Simulation summary

Q: What does r²SCAN give for an O atom (bonded to 1 In, 1 Ga and 2 Zn; 2.83 Å from the defect) at interstitial H (charge -1; as a hydroxyl; nearest metals Ga at 2.5 Å, In at 2.6 Å, In at 2.8 Å, In at 2.8 Å and In at 3.1 Å) in low-density non-crystalline InGaZnO$_4$ (mass density 5.24 g/cm³) (remark: not checked against measurements; a learned potential made the glass; metals trap two of the electrons, and in HSE06 such forms are almost never as stable as charge +1; without the cell's charged background, about 0.2 eV higher per unit of positive charge; with the core hole its sign may differ)?
A: The initial-state ΔBE(O 1s) vs. the O mean in the defect-free film is -0.09 eV and the initial-state contribution to the O 1s binding energy shift, referenced to the same atom with no defect present is -0.31 eV.